{"compound": "decomposition CH3CHNHCH3* → CH3CNHCH3* + H* over Ni-terminated δ-Ni2Si(100), indexed with b < a < c", "method": "optB88-vdW//rev-vdW-DF2", "remark": "the same calculation in rev-vdW-DF2 missed its lab check", "activation barrier from the adsorbed reactant [eV]": 0.90}
{"compound": "breakup of surface-bound CNH into adsorbed NH and a C adatom on the ruthenium/silicon-terminated (110) face of RuSi with the CsCl crystal structure", "method": "r2SCAN+rVV10//rev-vdW-DF2", "remark": "the same calculation in rev-vdW-DF2 missed its lab check", "activation barrier from the adsorbed reactant [eV]": 1.96}
{"compound": "the reaction cyclo[CH(O)CHCHCHCH]* → (Cp)* + O* on Rh(211)", "method": "r2SCAN+rVV10//rev-vdW-DF2", "remark": "the same calculation in rev-vdW-DF2 missed its lab check; the slab's lower magnetic state isn't used", "activation barrier from the adsorbed reactant [eV]": 0.51}
{"compound": "reaction Ir(EtCp)(CO)* → Ir(EtCp)* + CO* on Ir(111)", "method": "optB88-vdW//rev-vdW-DF2", "remark": "the same calculation in rev-vdW-DF2 missed its lab check", "activation barrier from the adsorbed reactant [eV]": 0.05}
{"compound": "SiCl2OH* → SiClOH* + Cl* on the Si-terminated tetragonal MoSi2(112) surface", "method": "rev-vdW-DF2", "remark": "this method missed its lab check; the saddle has no imaginary mode on a rigid slab", "activation barrier from the adsorbed reactant [eV]": 0.18}
{"compound": "*SiCl3I → *SiCl3 + *I on NbSi2(10-12) (Si-terminated)", "method": "RPBE//rev-vdW-DF2", "remark": "the reactant is unbound in this method, so this means little", "activation barrier from the adsorbed reactant [eV]": 0.33}
{"compound": "the reaction Mo(NH3)(CO)3* → Mo(CO)3* + NH3* on Mo/N-terminated β-Mo2N(001)", "method": "r2SCAN+rVV10//rev-vdW-DF2", "remark": "the same calculation in rev-vdW-DF2 missed its lab check", "activation barrier from the adsorbed reactant [eV]": 0.95}
{"compound": "loss of one F atom from adsorbed PF2O to the Mo(110) surface, leaving PFO* and F*", "method": "optB88-vdW//rev-vdW-DF2", "remark": "the same calculation in rev-vdW-DF2 missed its lab check", "activation barrier from the adsorbed reactant [eV]": 0.44}
{"compound": "*SiCl2N(CH3)2 → *SiClN(CH3)2 + *Cl on CoSi2(111) (Si-terminated)", "method": "rev-vdW-DF2", "remark": "this method missed its lab check", "activation barrier from the adsorbed reactant [eV]": 0.57}
{"compound": "formation of AlCl* and CH3CH(CH2)CH3* from Al(CH3CH(CH2)CH3)Cl* on the Al-terminated (110) facet of γ-phase TiAl", "method": "RPBE//rev-vdW-DF2", "activation barrier from the adsorbed reactant [eV]": 0.43}
{"compound": "reaction Ru(EtCp)(dmpd)* → Ru(CH3C(CH)CHC(CH2)CH3)(EtCp)* + H* on Ru(0001) precovered with 1.3 dmpd per nm²", "system": "1.59 nm² cell, dmpd: 2,4-dimethylpentadienyl", "method": "r2SCAN+rVV10//rev-vdW-DF2", "remark": "the same calculation in rev-vdW-DF2 missed its lab check on clean surfaces' barriers", "activation barrier from the adsorbed reactant [eV]": 0.59}
{"compound": "CHCCHCC* → CHCC* + CHC* on Al/Co-terminated CoAl(110)", "method": "RPBE//rev-vdW-DF2", "activation barrier from the adsorbed reactant [eV]": 1.71}
{"compound": "surface reaction SiCl2F2* → SiCl2F* + F* on the Si-terminated IrSi(011) surface (axes b < a < c)", "method": "r2SCAN+rVV10//rev-vdW-DF2", "remark": "the same calculation in rev-vdW-DF2 missed its lab check; further bonds break past the saddle", "activation barrier from the adsorbed reactant [eV]": 0.77, "energy of the transition state relative to the gas-phase reactant [eV]": 0.31}
{"compound": "the reaction Al(N(CH3)2)2Cl* → Al(N(CH3)2)2* + Cl* on Al/Ir-terminated IrAl(110)", "method": "optB88-vdW//rev-vdW-DF2", "remark": "the same calculation in rev-vdW-DF2 missed its lab check", "activation barrier from the adsorbed reactant [eV]": 0.75, "energy of the transition state relative to the gas-phase reactant [eV]": -2.39}
{"compound": "reaction SiI* → I* + Si* on Si/Ti-terminated C54-TiSi2(131) (axes a < b < c)", "method": "optB88-vdW//rev-vdW-DF2", "remark": "the same calculation in rev-vdW-DF2 missed its lab check; the surface itself rearranges", "activation barrier from the adsorbed reactant [eV]": 0.27}
{"compound": "the reaction TaCp(NH)(CO)* → TaCpN(CO)* + H* on N-terminated ε-TaN(10-11)", "method": "optB88-vdW//rev-vdW-DF2", "remark": "the same calculation in rev-vdW-DF2 missed its lab check", "activation barrier from the adsorbed reactant [eV]": 1.24}
{"compound": "SiH3CH3(ads) → CH3(ads) + SiH3(ads) on Cu(111)", "method": "optB88-vdW//rev-vdW-DF2", "remark": "the same calculation in rev-vdW-DF2 missed its lab check; a lower path, on which other bonds change too, may exist", "activation barrier from the adsorbed reactant [eV]": 1.69, "energy of the transition state relative to the gas-phase reactant [eV]": 1.39}
{"compound": "the reaction Ti(N(CH3)2)2Cl2* → Ti(N(CH3)2)2Cl* + Cl* on Al-terminated Al3Ti(110)", "method": "RPBE//rev-vdW-DF2", "activation barrier from the adsorbed reactant [eV]": 0.40, "energy of the transition state relative to the gas-phase reactant [eV]": 0.23}
{"compound": "reaction Pt(CH3)(Cp)* → Pt(CH3)* + (Cp)* on Si-terminated PtSi(011) (axes b < a < c)", "method": "r2SCAN+rVV10//rev-vdW-DF2", "remark": "the same calculation in rev-vdW-DF2 missed its lab check; the surface itself rearranges", "activation barrier from the adsorbed reactant [eV]": 0.51}